Computed values

formula, space group, case, method, result
Pt3Se4Te2, "P-3m1, no. 164", P-3m1 order with 67% unlike pairs, r2SCAN+rVV10, DOS near E_F (about ±0.2 eV) 0.320 states/eV per atom
tantalum tungsten carbide TaWC2, "P4/mmm, no. 123", -, PW91, DOS near E_F (about ±0.2 eV) 0.411 states/eV per atom; Fermi velocity averaged over the Fermi surface 8.103 10⁵ m/s
BP2Sb, "P3m1, no. 156", on the lattice of AlBP2, PBEsol, DOS near E_F (about ±0.2 eV) 0.515 states/eV per atom
GeMo2Sn, "P3m1, no. 156", -, PBE, DOS near E_F (about ±0.2 eV) 0.411 states/eV per atom; Fermi velocity averaged over the Fermi surface 3.493 10⁵ m/s
titanium zirconium nitride TiZrN2, "P-6m2, no. 187", -, PBEsol, DOS near E_F (about ±0.2 eV) 0.276 states/eV per atom; Fermi velocity averaged over the Fermi surface 5.034 10⁵ m/s
TiSi2C2Sn, P3m1, -, rVV10, DOS near E_F (about ±0.2 eV) 0.480 states/eV per atom
intermetallic Ru5Ni3, "Im-3m, no. 229", -, r2SCAN+rVV10, DOS near E_F (about ±0.2 eV) 1.060 states/eV per atom; spin polarization around the Fermi energy 17.29 %; maximum spin magnetic moment on a single atom 1.256 μ_B
intermetallic Hf3Zr, "Pmm2, no. 25", at 1 GPa, r2SCAN+SOC, DOS near E_F (about ±0.2 eV) 0.691 states/eV per atom; Fermi velocity averaged over the Fermi surface 3.763 10⁵ m/s